DFT results

CHCHCHCHCH(ads) → CHCHCH(ads) + C2H2(ads) on RhSi(011) with Si termination, MnP structure type, axes b < a < c
functional: harmonic transition-state theory on RPBE//rev-vdW-DF2
log10(k_1/s⁻¹), forward step, T = 200 °C: 2.5
log10(k_1/s⁻¹), forward step, T = 300 °C: 4.4
log10(k_1/s⁻¹), forward step, T = 400 °C: 5.8
log10 k_b (s⁻¹ per site, unit coverages) at 300 °C: 0.4

the reaction Ti(cyclo[CCHCHCHCHCH])(C6H6)* → Ti(C6H6)* + cyclo[CCHCHCHCHCH]* on Si-terminated C54-TiSi2(111)
functional: RPBE//rev-vdW-DF2
remark: the saddle has no imaginary mode on a rigid slab
intrinsic activation energy of the surface step, from the adsorbed reactant: 0.17 eV

freestanding HfO2 membrane with (110) faces and 8 cation layers, derived from the polar oIII polymorph (Pca2_1), polarization along c, H2O adsorbed on both sides, 3 per side per 36 Å² surface cell
functional: r2SCAN+rVV10
remark: not checked against measurements
mean Bader charge of the cations in cation layer 1, counted inward from the surface and averaged over the two faces: 2.68 e
mean Bader charge of the cations in cation layer 2, counted inward from the surface and averaged over the two faces: 2.66 e
mean Bader charge of the cations in cation layer 3, counted inward from the surface and averaged over the two faces: 2.66 e
mean Bader charge of the cations in cation layer 4, counted inward from the surface and averaged over the two faces: 2.66 e

charge-compensated La-doped tetragonal Hf0.5Zr0.5O2 (P42/nmc) with La on 6.25% of cation sites and vacancies on 1.56% of O sites, film constrained in plane to the (001) net of the polar phase, biaxially strained by -2%, own lowest-energy orientation, alloy modeled by one Hf15Zr15La2O63 SQS
functional: DFT-r2SCAN
remark: the same calculation in r2SCAN+rVV10 missed its lab check
energy difference from the polar Pca2_1 film, E − E_film(Pca2_1): 22.6 meV per formula unit

Mn at the coincidence interface of Rh(111) with O-terminated α-quartz SiO2(0001), substituting on the most open Rh site, one solute atom per 0.81 nm², matched at 13:4 surface cells, rotated by 13.9°, SiO2 strained by -1.5% and -1.5%
functional: DFT-r2SCAN
remark: not checked against measurements; an idealized interface, with no sites tried inside the SiO2
impurity segregation energy with respect to the substitutional position in bulk Rh (negative = attractive): -0.60 eV

amorphous In-Ga-Zn oxide (In:Ga:Zn = 1:1:2), Zn atom (neighbours O at 1.89, 1.89 and 1.98 Å; nearest metal Zn at 2.65 Å; 4.63 Å from the defect) at an O vacancy holding one H (charge 0; as H on metal; the missing O was bonded to 1 In, 1 Ga and 2 Zn; nearest metals Zn at 1.9 Å, Ga at 2.0 Å, In at 2.1 Å, Zn at 2.3 Å and Zn at 3.4 Å)
functional: DFT-r2SCAN
remark: not checked against measurements; a learned potential made the glass; it may ionize in a larger cell; the isotropic part lacks core polarization; this form is never the stable one in HSE06
⁶⁷Zn isotropic hyperfine parameter A_iso: 75.7 MHz
smallest-magnitude principal value of the ⁶⁷Zn hyperfine tensor: 68.6 MHz
principal ⁶⁷Zn hyperfine coupling constant of intermediate magnitude: 69.7 MHz
principal ⁶⁷Zn hyperfine coupling constant of largest magnitude: 88.6 MHz

O-deficient orthorhombic Pca2_1 ZrO2 with uncompensated vacancies on 1.56% of the O sites, epitaxial (111) film, in-plane biaxial strain of +2%, Zr32O63 supercell
functional: r2SCAN+rVV10
remark: not checked against measurements
unit-cell parameter a: 5.315 angstrom
b-axis lattice parameter: 5.105 angstrom
c-axis lattice constant: 5.109 angstrom

aqueous [Cu(OH)3(H2O)], square planar, singlet
functional: ωB97M-V/SMD//B3LYP-D4 with 12 explicit outer waters
mean total intrinsic atomic orbital (IAO) charge of the outer-shell waters: 0.00 e

SnS-structured monolayer SnSe, at +4% strain along the zigzag axis with the other axis held, in a form with the polar displacement turned along the zigzag axis, on the polar form's lattice
functional: DFT-PBEsol
remark: not checked against measurements; the polar form is unstable
energy difference ΔE relative to the polar phase: -15.78 meV per 4-atom cell

loss of S⁻ from CrS3 on gas-phase electron attachment to leave neutral CrS2
functional: CCSD(T)//ωB97X-D3(BJ)
remark: not checked against measurements; some of this molecule's thresholds have a large triples correction
0 K thermochemical limit for the reaction: 1.42 eV

RuAl [Pm-3m], Si on Al's site
functional: RPBE
remark: not checked against measurements
formation energy relative to the most stable Si site in the extreme Ru-rich limit, where a native defect has zero formation energy: 0.00 eV
formation energy relative to the most stable Si site in the extreme Al-rich limit, where a native defect has zero formation energy: 0.00 eV
relative formation energy of Si (most stable site = 0) at chemical potentials midway between the two limits: 0.00 eV

Si–N bond rupture upon HCl attack on the silicon nitride model compound Si(NHSiH3)3-NH2 in aqueous media, associative reaction path, 1 M etchant as a preformed complex, 3 added explicit waters
functional: ωB97M-V/SMD//B3LYP-D4
remark: this method missed its lab check
Gibbs free energy of association of the separated reactants into the reactant complex at 25 °C: -35.2 kJ mol⁻¹
Gibbs free energy of the first transition state (Si-Cl bond formation) relative to the separated reactants at 25 °C: 8.1 kJ mol⁻¹
G_rel of the intermediate (adduct, 25 °C, separated reactants as reference): -3.4 kJ mol⁻¹
ΔG_TS2 relative to the free reactants (Si-N breaking, T = 25 °C): 20.2 kJ mol⁻¹
Gibbs free energy change from the separated reactants to the product complex at 25 °C: -0.7 kJ mol⁻¹

Si(100) 2×1 with both atoms of every dimer bearing one H, etch step (*Si)2SiF2 + HF(g) + NH3(g) → (*Si)SiF3 + *SiH + NH3(g) (HF breaking the Si-Si back bond, with NH3 as the proton's relay; once the site has reacted with 1 HF), simulation cell with a 1.18 nm² cross-section parallel to the surface
functional: HSE06-D3(BJ)//r2SCAN+rVV10
remark: not checked against measurements
ΔE_co-ads of the two molecules prior to reaction (negative means binding): -0.90 eV
reaction energy from the separated reactants to the separated products: -1.06 eV
ΔE_rxn (separated reactants → adsorbed products, before desorption): -1.28 eV
energy to desorb the gaseous product: 0.22 eV

cubic AsGa, Mn(Ga), q = -1, S = 5/2, without phonon–carrier scattering, n_def = 1×10²⁰ cm⁻³
functional: r2SCAN + T-matrix and Boltzmann transport
remark: this method missed its lab check on dopants that give free carriers; the defect's scattering is probably a little low; leaves out scattering by the defect's spin or reorientation
mean phonon-defect scattering rate τ⁻¹ at 0.5 THz from the force-constant perturbation V_K alone: 0.022 ns⁻¹
mean phonon-defect scattering rate τ⁻¹ at 1 THz from the force-constant perturbation V_K alone: 0.46 ns⁻¹
mean phonon-defect scattering rate τ⁻¹ at 1.5 THz from the force-constant perturbation V_K alone: 5.0 ns⁻¹
mean phonon-defect scattering rate τ⁻¹ at 2 THz from the force-constant perturbation V_K alone: 42 ns⁻¹
mean phonon-defect scattering rate τ⁻¹ at 3 THz from the force-constant perturbation V_K alone: 30 ns⁻¹
mean phonon-defect scattering rate τ⁻¹ at 4 THz from the force-constant perturbation V_K alone: 2.3 ns⁻¹

gaseous O2CH⁺, singlet, rearranged, cation of: the neutral radical of the formato ligand
functional: ωB97X-D3(BJ)
harmonic normal-mode frequency no. 1 of 6 counted from the lowest: 552 cm^-1
harmonic normal-mode frequency no. 2 of 6 counted from the lowest: 609 cm^-1
harmonic normal-mode frequency no. 3 of 6 counted from the lowest: 1028 cm^-1
harmonic normal-mode frequency no. 4 of 6 counted from the lowest: 1282 cm^-1
harmonic normal-mode frequency no. 5 of 6 counted from the lowest: 2501 cm^-1
harmonic normal-mode frequency no. 6 of 6 counted from the lowest: 3560 cm^-1

gas-phase reaction CH3CHO → CH3 + HCO
functional: r2SCAN+rVV10//PBE0-D3(BJ)
298 K enthalpy of reaction: 331.6 kJ mol⁻¹

gaseous Ti(C7H10FSi)Cl3 (C7H10FSi has SMILES C[Si](C)(F)[c-]1cccc1), from the crystal with space group P-1, 4 formula units per primitive cell
functional: rev-vdW-DF2
dipole moment μ: 2.38 D
⟨Ti–Cl⟩: 2.228 angstrom
⟨Ti–C⟩: 2.368 angstrom

SrNi2As2 [I4/mmm], r2SCAN structure
functional: PBEsol + Boltzmann transport with a constant mean free path
remark: the same calculation in r2SCAN missed its lab check; so anisotropic that a polycrystal's value can lie far from the mean
apparent carrier concentration from the magnitude of the mean Hall coefficient at 295 K: 41.1 ×10²² cm⁻³
Hall mobility μ_H at 295 K per nanometer of mean free path: 0.129 cm2/V·s

Hf2Pd [Fd-3m], r2SCAN structure
functional: LAK
remark: it has a gap, or nearly one, in some functional, so may be no metal
G/A (ballistic) across (001): 0.191 ×10¹⁵ S/m²
G/A (ballistic) across (110): 0.183 ×10¹⁵ S/m²
G/A (ballistic) across (111): 0.188 ×10¹⁵ S/m²

entrance-channel complex of the gas-phase Ga(C2H5)3 + OH → Ga(C2H4)(C2H5)2 + H2O abstraction, total electron spin 1/2
functional: ωB97M-V//ωB97X-D3(BJ)
remark: not checked against measurements
relative enthalpy ΔH at 298 K (isolated reactants taken as zero): -190.5 kJ mol⁻¹

zinc blende GaP [F-43m, no. 216], Cu(Ga)
functional: DFT-r2SCAN
Cu–P nearest-neighbour bond length for charge -1: 2.26 angstrom
off-center distance of the Cu dopant, charge state -1: 0.02 angstrom
Cu–P nearest-neighbour bond length for charge -2: 2.25 angstrom
off-center distance of the Cu dopant, charge state -2: 0.01 angstrom

ZrIn3 [I4/mmm], r2SCAN structure
functional: LAK
G/A (ballistic) across (001): 0.227 ×10¹⁵ S/m²
G/A (ballistic) across (100): 0.362 ×10¹⁵ S/m²
G/A (ballistic) across (110): 0.367 ×10¹⁵ S/m²
G/A (ballistic) across (101): 0.358 ×10¹⁵ S/m²
G/A (ballistic) across (111): 0.364 ×10¹⁵ S/m²

Si adatom on a MnP-type IrSi(011) surface whose outermost layer is silicon, bulk-truncated surface, most stable termination
functional: PBEsol + transition-state theory with r2SCAN vibrations
remark: the same calculation in r2SCAN missed its lab check on pure metals' adatoms; the perfect crystal would probably distort at 0 K; the crystal distorts easily, so it may depend on the cell; may not be converged with the cell's size
log10 of the surface mass-transport diffusivity δD (cm³/s) at 100 °C along [100], stoichiometric crystal: -39.2
log10 of the surface mass-transport diffusivity δD (cm³/s) at 300 °C along [100], stoichiometric crystal: -28.9
log10 of the surface mass-transport diffusivity δD (cm³/s) at 400 °C along [100], stoichiometric crystal: -26.1

TaH2(NH2)Cp2 adsorbed on N-terminated ε-TaN(10-11)
functional: optB88-vdW//rev-vdW-DF2
remark: the same calculation in rev-vdW-DF2 missed its lab check
formation energy referenced to solid Ta and gas-phase CH4, NH3 and H2: 6.13 eV